Simulation summary

Cu6CdFe2Sn3S12 in I-4 by r2SCAN => cell volume per atom 20.2 Å³/atom